Calculated properties

Task: estimate the PBEsol on HSE06 geometries result for interstitial H (charge -1; 4.5 Å into the amorphous SiO2 from the interface; nearest its centre are H at 0.0 Å, Si at 1.5 Å and O at 2.3 Å) in a stack of SiO2 on Si0.75Ge0.25(001) strained to Si (remark: atoms' shifts narrowly missed their lab check; one small model of the interface; the alloy is an ordered stand-in).
Answer: initial-state contribution to the defect-induced Si 2p binding-energy shift of an atom 3.1 Å from the defect's center -1.29 eV, defect-induced O 1s core-level binding energy shift (initial-state approximation, single atom at 3.1 Å from the defect centre, lower-valued of 2 groups there) -0.76 eV, defect-induced initial-state O 1s binding-energy shift averaged over 2 atoms 3.1 Å from the defect center (higher-valued of 2 site types at that distance) -0.49 eV, initial-state contribution to the defect-induced O 1s binding-energy shift of an atom 3.3 Å from the defect's center -0.72 eV, initial-state contribution to the defect-induced Si 2p binding-energy shift of an atom 3.5 Å from the defect's center -0.50 eV and initial-state contribution to the defect-induced O 1s binding-energy shift of an atom 3.7 Å from the defect's center -0.39 eV

Task: estimate the hybrid DFT (HSE06) result for a defect pair of O-site F and F at an interstitial site in monoclinic zirconium oxide (charge -1, spin 1/2, on the O site with 3 Zr at a mean 2.09 Å, about C1 symmetry, nucleus: F with 3 Zr at 2.24 to 2.52 Å, 1 F at 2.27 Å and 4 O at 2.36 to 2.54 Å, part of the defect, 2.52 Å from the atom with the most spin) (remark: in a test radical the isotropic part was over 25% off the all-electron value).
Answer: isotropic ¹⁹F hyperfine coupling constant 49.6 MHz and anisotropic hf coupling A_aniso of ¹⁹F (A∥ = A_iso + 2A_aniso) 7.72 MHz

Q: What does DFT (r2SCAN) give for antipolar orthorhombic (Pbca) ZrO2 with Mg on 3.12% of the cation sites and Nb on 6.25% of the cation sites (stress-free, one quasi-random Zr29Nb2MgO64 cell) (remark: not checked against measurements)?
A: The shortest axis of the pseudocubic unit cell is 5.029 Å, the intermediate pseudocubic lattice parameter is 5.087 Å and the maximum pseudocubic lattice parameter is 5.255 Å.

Q: What does r²SCAN on r²SCAN+rVV10 geometries give for a Te atom (in C5H14OSbSiTe; bonded to Si and Sb) of the adsorbed product of the step O-Sb(OEt)2* + Te(SiMe3)2 → O-Sb(OEt)(Te(SiMe3))* + SiMe3(OEt) (earlier: Sb(OEt)3 binds at O-H and loses OEt as EtOH) on (101)-oriented α-cristobalite SiO2 with a single-silanol surface concentration of 4.9 × 10¹⁴ cm⁻² (adsorbate coverage of 0.61 per nm²) (remark: the product may have lower forms; less sure, as electrons probably drifted into a level that the hole pulls down)?
A: The QTAIM charge of Te in the presence of the core hole, including the hole's charge is -0.39 e and the Bader electrons gained by the adsorbate upon core-hole creation (overestimates the charge transfer) is 0.13.

Q: What does DFT-PBEsol give for Ru at the Σ5 (210)[001] symmetric tilt grain boundary in bcc W (one solute atom per 0.90 nm²) (remark: the same calculation in r2SCAN missed its lab check)?
A: The E_seg at the most favorable segregation site, relative to a substitutional site in bulk W (negative if bound) is -1.40 eV.

Q: What does RPBE//rev-vdW-DF2 give for Al(CH3)2Cl(ads) → Al(CH3)2(ads) + Cl(ads) on Al3Ta(110) (Al termination, C precoverage 8.6 nm⁻²) (slab area 1.4 × 10⁻¹⁴ cm² per cell) (remark: the layer has a lower arrangement that the search missed; the surface itself rearranges; may include a further rebuilding of the surface; further bonds break past the saddle)?
A: The TS energy vs. gas-phase reactant is -1.71 eV.

Task: estimate the RPBE//rev-vdW-DF2 result for the reaction Ru(cod)(CO)3* → Ru(cyclo[CCH2CH2CHCHCH2CH2CH])(CO)3* + H* on Ru(0001) precovered with 10.1 H per nm² (1.59 nm² cell, cod: 1,5-cyclooctadiene) (remark: the barrier may be far too high, as the path may not begin at the reactant's lowest pose; the search may have missed a lower arrangement of the layer; only an estimate, as no saddle converged).
Answer: TS energy vs. gas-phase reactant 0.10 eV and change in transition-state energy from the clean surface, with both energies relative to the gas 0.76 eV

Q: What does r²SCAN on HSE06 geometries give for W on Ga's site in β-Ga2O3 (C2/m) (charge +1, spin 1, on the Ga site with 6 O at a mean 2.00 Å, about C1 symmetry, nucleus: Ga with 6 O at 1.92 to 2.08 Å, 3.1 Å from the atom with the most spin)?
A: The e²qQ/h for ⁶⁹Ga is 10.8 MHz and the Voronoi spin population of the atom is 0.017 electrons.

Q: What does r²SCAN+rVV10 give for the removal of one surface atom as H2O(g) on rearranged, fluorinated (-111) surface of monoclinic HfO2 with fluorine on it, after adsorbing 4.6 molecules of HF per square nanometer (periodic surface cell, 1.31 nm² in area) (remark: not checked against measurements; a rebuilt layer, which a real surface needn't reach; an upper bound)?
A: The ΔE_removal at the most favorable site found, with any ligands drawn from the surface is 1.33 eV.

Task: estimate the ωB97M-V/SMD//B3LYP-D4 result for the second intermediate in the aqueous oxidation of the Si-As bond of SiH2(OH)-AsH2 (a cluster model of arsenic-doped silicon) by H2O2 with F⁻ (3 further explicit waters, etchant at 1 mol/L, its parts already together, multistep oxidation; at this point: with the bond broken and a new group on the center).
Answer: Si(central)–As(leaving) Wiberg index 0.07, IAO partial charge of the central Si 1.42 e, IAO charge on the leaving As -0.66 e and Wiberg bond index of the newly formed Si–F bond 0.59

Q: What does DFT (r2SCAN) give for Ta-site Cd in ditantalum nitride (Ta2N) (#162)?
A: The Cd Bader charge is 0.22 e, the atomic magnetic moment of cadmium is 0 μ_B, the relaxation volume ΔV_rel is 3.8 Å^3, the nearest Cd–N separation is 2.34 Å and the nearest Cd–Ta separation is 2.91 Å.

Q: What does DD-r²SCAN give for a defect pair of Ga-site Mn and H at an interstitial site in gallium(III) nitride (GaN) (total magnetization (μB): 4 for q = +1, 5 for q = 0) (remark: such values missed their lab check)?
A: The reorganization energy in charge state +1, from the optimized geometry of charge state 0 is 0.67 eV, the S (q = +1, from the q = 0 geometry) is 14, the ħω_eff, charge state q = +1, along the +1/0 configuration coordinate is 41 meV, the reorganization energy in charge state 0, from the optimized geometry of charge state +1 is 0.76 eV, the S (q = 0, from the q = +1 geometry) is 16 and the ħω_eff, charge state q = 0, along the +1/0 configuration coordinate is 42 meV.

Q: What does r²SCAN-D4//ωB97X-D3(BJ) give for the gas-phase ion-pair formation e⁻ + WCl5(OtBu) → WCl4(OtBu)⁺ + Cl⁻ + e⁻ (remark: not checked against measurements)?
A: The 0 K thermochemical limit for the reaction is 6.54 eV.

Task: estimate the r²SCAN+rVV10 result for the reaction Ag* + Cl* + HBr(g) → Ag vacancy + AgBr(g) + HCl(g) at a top Ag atom (originally bonded to 4 Cl) on AgCl surface with (100) orientation (periodic surface cell, 1.81 nm² in area) (remark: this method missed its lab check on which materials etch; the whole slab distorted, so it may not be the real surface).
Answer: overall reaction energy, normalized per atom removed 2.76 eV

Task: estimate the r²SCAN with HSE06 band edges result for Ga-site Cr in gallium(III) phosphide (GaP) (dopant-favourable growth limit, (Δμ_Cr, Δμ_Ga) = (-0.19, -0.08) eV with respect to the elements) (remark: not checked against measurements).
Answer: E_form at the VBM (q = +1) 1.02 eV, E_form at the VBM (q = 0) 1.50 eV, E_form at the VBM (q = -1) 2.71 eV, E_form at the VBM (q = -2) 4.69 eV and midgap formation energy 1.50 eV

Q: What does ωB97M-V/C-PCM//B3LYP-D4 give for the aqueous Si-Si bond oxidation reaction SiF3-SiH2F + H2O2 (cluster model of silicon) (reactants plus 3 explicit H2O, etchant conc. 1 M, multistep oxidative route) (remark: this method missed its lab check)?
A: The G(product complex) − G(separated reactants) at 25 °C is -559.3 kJ/mol.

Q: What does hybrid DFT (HSE06) give for Bi-site Cu in alpha-bismuth triselenide?
A: The d_min(Cu–Se), q = -2 is 2.40 Å and the displacement of Cu from the lattice site in charge state -2 is 1.11 Å.

Task: estimate the TASK on r²SCAN geometries result for BAs (F-43m) with 3.12% of the B atoms replaced by Zn (1.1×10²¹ cm⁻³) (periodic dopants in the neutral charge state, lattice vectors of the r2SCAN-relaxed undoped host, spin-orbit effects omitted) (remark: not checked against measurements).
Answer: penetration of the Fermi level into the valence band of the impurity-free host with as many holes in a uniform negative background 0.440 eV

Task: estimate the binary-encounter-Bethe (BEB) theory on G0W0 levels//ωB97X-D3(BJ) result for gaseous HNMe2 (name: dimethylamine) (remark: not checked against measurements).
Answer: electron-impact ionisation rate coefficient for Maxwellian electrons at kT = 2 eV 2.1e-16 m³/s, electron-impact ionisation rate coefficient for Maxwellian electrons at kT = 3 eV 1.6e-15 m³/s, electron-impact ionisation rate coefficient for Maxwellian electrons at kT = 5 eV 1.1e-14 m³/s and electron-impact ionisation rate coefficient for Maxwellian electrons at kT = 10 eV 5.8e-14 m³/s

Task: estimate the harmonic transition-state theory on r²SCAN+rVV10//rev-vdW-DF2 result for the reaction SiH3CH3* → CH3* + SiH3* on Si-terminated CoSi2(111) precovered with 4.0 (Cp) per nm² (slab area 1.49 × 10⁻¹⁴ cm² per cell) (remark: the same calculation in rev-vdW-DF2 missed its lab check on clean surfaces' barriers; the layer has a lower arrangement that the search missed; the barrier may be too high, as the path starts above the reactants' lowest state; a structure isn't fully relaxed; the barrier may be too low, as DFT didn't follow the whole path).
Answer: log₁₀ of the forward rate constant k_f (s⁻¹) at 200 °C -14.4, log₁₀ of the forward rate constant k_f (s⁻¹) at 300 °C -9.5, log₁₀ of the forward rate constant k_f (s⁻¹) at 400 °C -6.1 and common logarithm of the reaction probability per surface collision from the gas phase at 300 °C, layer blocking not included -21.9

Task: estimate the DD-PBE0 on HSE06 geometries result for a defect pair of Hf-site Ti and Hf-site Y in zircon-type hafnium orthosilicate (charge 0, spin 1/2, about C1 symmetry, nucleus: Si with 4 O at 1.61 to 1.67 Å, 3.22 Å from the atom with the most spin).
Answer: Voronoi spin population of the atom -0.003 electrons

Q: What does DFT (r2SCAN) give for rhombohedral (R3m) InGaZnO4 in which 4% of the Ga is replaced by Si ([Si] = 4.9×10²⁰ cm⁻³) (ordered uncharged dopants in a crystal with separate gallium and zinc layers, r2SCAN-optimized lattice of the undoped material, spin-orbit effects ignored) (remark: not checked against measurements)?
A: The change in VBM energy due to doping, with the host atom cores as reference is -0.019 eV, the band-unfolding weight of the VBM state is 96 %, the Si character at the top of the valence band is 0.0 %, the ΔE_C on doping (host-core aligned) is -0.028 eV, the Bloch spectral weight of the CB edge is 100 % and the atom-projected weight of Si at the conduction band edge E_C is 0.5 %.

Task: estimate the DFT (r2SCAN) result for a Zn vacancy near the interface of amorphous Al2O3 on ZnO(11-20) (2.3 Å from interface 1 on the ZnO side) (remark: one site in one model; shallow levels aren't counted).
Answer: equilibrium charge state with E_F = E_VBM of ZnO 1 e and stable charge state for the Fermi level at the ZnO conduction band minimum -2 e

Q: What does r²SCAN on HSE06 geometries give for a defect pair of Mg-site Al and Mg-site Ti in magnesia (MgO) (charge +1, spin 1, about C2v symmetry, nucleus: Al with 6 O at 1.95 to 1.97 Å, part of the defect, 3.0 Å from the atom with the most spin) (remark: the isotropic part lacks core polarization)?
A: The ²⁷Al Fermi contact coupling A_iso is 13.3 MHz and the axial part b of the aluminum-27 hyperfine interaction (A∥ = A_iso + 2b) is 0.62 MHz.

Q: What does DFT (r2SCAN) give for substitutional vanadium on an copper site in a-Cu50Ta50 (averaged over sites) (remark: not checked against measurements; a learned potential made the glass; only 2 sites gave a value)?
A: The E_sub (vs. bulk V and bulk Cu) is 0.18 eV.

Q: What does r²SCAN+rVV10 give for rhenium cluster containing 5 atoms, supported on rhodium(111) (lowest-energy isomer identified, without surface reaction) (remark: this method missed its lab check; the slab's magnetism may be an artefact)?
A: The energy gain per atom on clustering of isolated adatoms (positive if clustering is favorable) is 1.18 eV, the energy to remove one atom from the cluster as an isolated adatom is 1.71 eV, the excess energy per atom relative to the bulk metal is 1.58 eV, the mean adsorption energy per atom relative to free atoms (positive = exothermic) is 6.38 eV and the energy to split into supported clusters of 3 and 2 atoms is 2.31 eV.

Q: What does r²SCAN+rVV10//rev-vdW-DF2 give for the reaction H2* + Cl* → HCl* + H* on Si-terminated MnP-type RhSi(011) (axes b < a < c) precovered with 8.8 Cl per nm² (slab area 1.58 × 10⁻¹⁴ cm² per cell) (remark: the same calculation in rev-vdW-DF2 missed its lab check on clean surfaces' barriers)?
A: The E_TS − E_IS, with the reactants adsorbed separately as the initial state is 0.71 eV and the reverse activation energy relative to the separately adsorbed products is 0.75 eV.

Q: What does harmonic transition-state theory on rev-vdW-DF2 give for dissociation of adsorbed WCl5 into WCl4* and Cl* on Si-terminated WSi2(112) (tetragonal phase) bearing 3.2 N(CH3)2 per nm² (slab area 1.24 × 10⁻¹⁴ cm² per cell) (remark: this method missed its lab check on clean surfaces' barriers; only an estimate, as no saddle converged; may be too fast, as any rise to the separated fragments isn't counted)?
A: The log₁₀ of the forward rate constant k_f (s⁻¹) at 200 °C is 10.8, the log₁₀ of the forward rate constant k_f (s⁻¹) at 300 °C is 11.1, the log₁₀ of the forward rate constant k_f (s⁻¹) at 400 °C is 11.2 and the common logarithm of the reaction probability per surface collision from the gas phase at 300 °C, layer blocking not included is 0.0.

Task: estimate the LAK on r²SCAN geometries result for a Ga atom (bonded to 4 O; 3.39 Å from the defect) at an O vacancy holding one H (charge +1; as H on metal; the missing O was bonded to 2 Ga and 1 Zn; nearest metals Ga at 1.7 Å, Zn at 2.1 Å, Ga at 2.8 Å, Zn at 2.9 Å and In at 3.4 Å) in amorphous In-Ga-Zn oxide (In:Ga:Zn = 2:1:2) (remark: such values missed their lab check; a learned potential made the glass; includes a lasting rearrangement of the glass).
Answer: ⁷¹Ga C_Q -16.4 MHz

Task: estimate the r²SCAN+rVV10 result for the band of the rock of CH3 bonded to N (the highest in wavenumber of 4 such; one mode per cell) at the reacting site after the step SiMe3(NMe2) → SiMe3* + NMe2* on Mo(110)-(2×1)-O with O in threefold hollows at half-monolayer coverage (computational cell 1.1 nm² in area) (remark: such values missed their lab check in r2SCAN+rVV10; the product may have lower forms).
Answer: band position (harmonic approximation) 1209 1/cm and harmonic freq. (deuterated, H → D) 1073 1/cm

Q: What does CCSD(T)//ωB97X-D3(BJ) give for TiCl3(O2CH) → TiCl2(O2CH) + Cl (gas phase) (remark: not checked against measurements; some of this molecule's thresholds have a large triples correction)?
A: The bond strength (BDE, 0 K) is 3.35 eV.

Q: What does DFT (r2SCAN) give for the Ti_Al + H_i defect complex in ruthenium aluminide (RuAl) (#221) (CsCl-type structure, 108-site supercell, separation 1.90 Å, 2 shared host neighbours, H with 2 Ru and 1 Al neighbours) (remark: not checked against measurements)?
A: The binding energy (positive for attraction) is 0.149 eV.